DFT results

According to r2SCAN+SOC, neutral Cᵢ in Ti₃HfCN₃ in Amm2, no. 38 (32 atoms per supercell) has a density of electronic states g(E) within roughly 0.4 eV on either side of the Fermi level of 0.334 states/eV per atom.

According to PET-OMat-S (machine-learned potential), neutral V_N (site 2 of 8) in YSc₄In₃N₈ in Pm, no. 6 (32-atom supercell, referenced to the pure elements) has a ΔEf of 2.74 eV.

According to r2SCAN, LuTi₁₅Co₁₆ in Fm3̄m, no. 225 has a lattice parameter a of 12.03 Å.

According to r2SCAN, RuCo₂CuAl₄ in I4/mmm, no. 139 has a density of electronic states g(E) within roughly 0.2 eV on either side of the Fermi level of 0.308 states/eV per atom.

At the vdW-DF level, the (101) face of Hf₅VRu₄ in P4/mmm, no. 123 (12.6 Å thick) (remark: not the ground state; doubtful: it includes the strain energy of another functional's geometry) shows a surface energy of 2.63 J m-2.

At the LDA level, an ultrathin sheet of BSe in Fmm2, no. 42 (1L nanosheet) (remark: doubtful) shows an electron effective mass m* of 0.27 m_0.

According to HISS, neutral V_K (9-fold site) in K₃Ag₂F₇ in Ccce, no. 68 (24 atoms per supercell) has a density of electronic states g(E) within roughly 0.4 eV on either side of the Fermi level of 0.164 states/eV per atom.

At the PBEsol level, pyrochlore In₂Ir₂O₇ shows a density of electronic states g(E) within roughly 0.4 eV on either side of the Fermi level of 0.619 states/eV per atom, a Voigt–Reuss–Hill shear modulus of 92.03 GPa, a polycrystalline Young's modulus (Hill) of 240.0 GPa, a single-crystal elastic constant C11 of 333.2 GPa, a single-crystal elastic constant C12 of 139.1 GPa and a single-crystal elastic constant C44 of 88.84 GPa.